Task: estimate the ωB97M-V//r²SCAN+rVV10 result for CH₃ adsorbed on the α-cristobalite SiO₂ (101) surface (4.9 single silanols nm⁻²) (0.61 intact molecules per nm²) (remark: the same calculation in r2SCAN+rVV10 missed its lab check).
Answer: ΔE_ads (negative means binding) -0.22 eV

Task: estimate the r²SCAN result for a freestanding 0.76 nm (100) film of rhodium in Fm3̄m, #225 (slab of 4 atomic layers, ordered F adlayer (6.9 atoms/nm²) on the top surface, 300 K, transport along [011], projected onto atomic spheres) (remark: magnetic here, unlike the bulk, perhaps spuriously; functionals differ widely on its moments).
Answer: fraction of the ballistic conductance carried by the adsorbed F atoms 1.3 %, fraction of the ballistic conductance carried by layer 1 from the top 25.3 %, fraction of the ballistic conductance carried by layer 2 from the top 21.5 %, fraction of the ballistic conductance carried by layer 3 from the top 23.3 % and fraction of the ballistic conductance carried by layer 4 from the top 28.7 %

Q: What does r²SCAN+rVV10 give for polar orthorhombic (Pca21) ZrO₂ with Sc on 6.25% of the cation sites and compensating vacancies on 1.56% of the O sites ((111) film with εxx = εyy = 0% in the film plane, one Zr₃₀Sc₂O₆₃ SQS supercell, all polar units switched together via the tetragonal phase) (remark: this method missed its lab check; real films switch at far lower fields)?
A: The intrinsic coercive field from max. dE/dP along the path, forward switching is 8.7 MV/cm and the Ec (intrinsic, max. path slope, backward) is 7.8 MV/cm.

Task: estimate the optB88-vdW//rev-vdW-DF2 result for CH-covered Ru/Si-terminated RuSi(110) in the CsCl structure (0.97 nm² surface supercell) (remark: not checked against measurements).
Answer: average formation energy per adsorbate with respect to CH₄ and H₂ gases, 12.3 adsorbates/nm² 1.80 eV